Computed values

* VP2 (C2/m), r2SCAN structure, axes b < c < a: PBEsol + Boltzmann transport with a constant mean free path (remark: the same calculation in r2SCAN missed its lab check; a component's sign depends on the scattering that is assumed) ordinary Hall coefficient R0 in the weak-field limit at 295 K, averaged over directions (negative for electron-like carriers) -6.46 ×10⁻¹⁰ m³/C
* monoclinic Co2PdTa4Se12 (C2/m), r2SCAN structure, axes b < a < c: r²SCAN + Boltzmann transport with a constant relaxation time (remark: this method missed its lab check on Hall coefficients for a constant mean free path; without dispersion, so weakly bound layers or chains may lie too far apart; its Fermi surface is small, so slight doping could change this greatly; may not be converged; so anisotropic that a polycrystal's value can lie far from the mean; numerically unsure, as it hardly conducts in one direction) ordinary Hall coefficient R0 in the weak-field limit at 295 K, averaged over directions (negative for electron-like carriers) -217 ×10⁻¹⁰ m³/C